Simulation summary

crystal & symmetry & case & theory & remark & VBM depth below vacuum [eV] \\
\hline
Hf3ZrS2Se6 & - & neutral Se vacancy (site 6 of 6) in a sheet, 36-atom cell & HSE06 hybrid DFT & - & 4.7 \\
NiGeO$_3$ & R-3, #148 & (11-20) surface plane, 9.9-Å-thick slab & r2SCAN meta-GGA & - & 6.8 \\
barium strontium silicide BaSrSi & Pnma, #62 & (100) surface plane, 4.2-Å-thick slab & r2SCAN meta-GGA & - & 2.2 \\
ordered In$_{0.5}$Ga$_{0.5}$AlO$_3$ & C2/c, #15 & (001) surface plane, 5.2-Å-thick slab & HSE12s+SOC & - & 7.9 \\
TlO$_3$Cl & R3m, #160 & (11-20) surface plane, 11.9-Å-thick slab & r2SCAN meta-GGA & - & 7.1 \\
scandium indium nitride Sc$_2$InN$_3$ & Pmmn, #59 & (010) surface plane, 9.1-Å-thick slab & WC & - & 3.8 \\
SrMn2F6 & P-31m & (10-11) surface, 14.0 Å film & optB88-vdW & - & 4.6 \\
HgAg$_2$SiSe$_3$Te & Cm, #8 & (010) surface plane, 16.7-Å-thick slab & vdW-DF2 & - & 5.7 \\
intermetallic BaMg$_2$Bi$_2$ & I4/mmm, #139 & (101) surface plane, 8.8-Å-thick slab & r2SCAN meta-GGA & - & 4.4 \\
MgBeSn2As4 & I-4 & (100) surface, 11.6 Å film & DFT (PBEsol) & - & 4.6 \\
InAsS$_3$ & - & Ti at the As position ($\mathrm{Ti_{As}}$) in a sheet, 1 in every 4 substituted & HSE06 hybrid DFT & doubtful & 6.6 \\
CdHgZn3Te5 & R3m & (11-20) surface, 4.4 Å film & r²SCAN+D4 & - & 5.5 \\
InPS$_2$Se$_2$ & C2, #5 & (100) surface plane, 5.9-Å-thick slab & HSE06 hybrid DFT & - & 6.2 \\
ordered Mg$_{0.2}$Cd$_{0.8}$Se$_{0.4}$Te$_{0.6}$ & R3m, #160 & (11-20) surface plane, 8.9-Å-thick slab & DFT-LDA & - & 5.7 \\
barium bismuth oxide BaBi$_2$O$_4$ & R-3m, #166 & nanosheet, layer count 3 & HISS & - & 5.3 \\
lanthanum indate & P2$_1$/m, #11 & (010) surface plane, 6.1-Å-thick slab & DFT (PBEsol) & - & 5.2 \\